Calculations on the (101) surface of TiNi2Si3 (space group I4/mmm) (3.7 Å film) with AM05 (remark: doubtful: it includes the strain energy of another functional's geometry) yield a surface energy γ of 2.2 J/m². With SevenNet-l3i5 (machine-learned potential), we obtain for the Ir4Al (101) surface (space group No. 87) (9.7 Å thick film) a surface energy γ of 2.7 J/m². With optPBE-vdW, we obtain for the NiAgCu2Al6 (010) surface (space group No. 8) (8.2 Å thick film) (remark: doubtful: it includes the strain energy of another functional's geometry) a surface energy γ of 1.1 J/m². With r²SCAN+SOC, we obtain for the Cs2SnZn2Te4 (010) surface (space group No. 12) (6.7 Å thick film) (remark: doubtful: it includes the strain energy of another functional's geometry) a surface energy γ of 0.3 J/m². Calculations on the Ag4Cu (110) surface (space group No. 123) (8.1 Å thick film) with DFT-PBEsol yield a surface energy γ of 1.2 J/m². Calculations on the (001) surface of Au2Cu (space group I4/mmm) (5.5 Å film) with MACE-MPA-0 (machine-learned potential) yield a surface energy γ of 0.7 J/m². With DFT-HSE06, we obtain for the TiTaMo4 (100) surface (space group No. 65) (6.7 Å thick film) (remark: doubtful: it includes the strain energy of another functional's geometry) a surface energy γ of 3.1 J/m². Calculations on the LaSe2 (100) surface (space group No. 71) (8.6 Å thick film) with DFT-HSE06 (remark: doubtful: it includes the strain energy of another functional's geometry) yield a surface energy γ of 0.6 J/m².